Calculated properties

| Compound | Symmetry | System | Method | Remark | Result | experimental value |
|---|---|---|---|---|---|---|
| ZrTi6C2N5 | Cm | - | DFT-r2SCAN | - | V/N 10.1 Å³/atom | - |
| orthorhombic manganese tetraboride (MnB4) | Immm | +4.5% shear strain between [001] and [100] | revTPSS | - | density of states within about 0.2 eV of the Fermi energy 0.128 states/eV per atom; spin polarisation near the Fermi level -21.79 %; maximum atom-resolved spin moment 0.603 μ_B | - |
| weberite-type Ag2Te2O7 | - | -1.5% biaxial strain in the (001) plane | DFT-PBEsol | doubtful: the average over energy may be far from the value at the Fermi level itself, and can even change the other way | density of states within about 0.4 eV of the Fermi energy 0.324 states/eV per atom | - |
| rhombohedral Au-Ag-Sn compound Au2AgSn | R3m | - | HSE12+SOC | doubtful | average Fermi velocity 11.92 10⁵ m/s | - |
| Ba2GaNbO6 | P4/mmm | - | r²SCAN+D3(BJ)-ATM | - | calculated lowest direct band-gap energy E_dir 1.496 eV | - |
| monoclinic Zn3Pb5Se4Te4 | Cm | - | TPSS | - | calculated VBM–CBM gap 0.81 eV | - |
| rhombohedral HfTa4CN4 | R3m | - | DFT-r2SCAN | - | density of states within about 0.2 eV of the Fermi energy 0.329 states/eV per atom | - |
| BaSrTi2O6 | P4mm | -0.8% biaxial strain in the (001) plane | rev-vdW-DF2 | - | calculated VBM–CBM gap 1.90 eV | Ba0.5Sr0.5TiO3 (alloy, Pm-3m): optical gap = 3.05 eV (film, spin-coated at 5500 rpm on Si, annealed at 850 C, Tauc plot from reflectance) |